Simulation summary

Within DFT-r2SCAN, CuCoSn4 (I422, #97) is found to have an E_form of 0.15 eV per atom.